DFT results

At the r2SCAN+rVV10 with HSE06 band edges level, BaWO<sub>4</sub>(001) grown on In<sub>2</sub>S<sub>3</sub>(001) shows a VBO (BaWO<sub>4</sub> relative to In<sub>2</sub>S<sub>3</sub>) of -2.24 eV and a CBO (BaWO<sub>4</sub> relative to In<sub>2</sub>S<sub>3</sub>) of 2.04 eV.